Simulation summary

Compound	System	Method	Remark	Saddle-point energy relative to the isolated reactants [eV]
amorphous Si3N4 film surface with NH2 and NH site densities of 4.3 and 4.3 nm⁻², respectively	reaction N-H* + Mo(NMe2)4 → N-Mo(NMe2)3* + HNMe2 (Mo(NMe2)4 = tetrakis(dimethylamido)molybdenum), in-plane cell area 1.16 nm²	ωB97M-V//r²SCAN+rVV10	r2SCAN+rVV10 missed its lab check on barriers; its edge-sharing tetrahedra may be unusually reactive; one patch of a glass that a learned potential made; the slab has a lower form	-0.16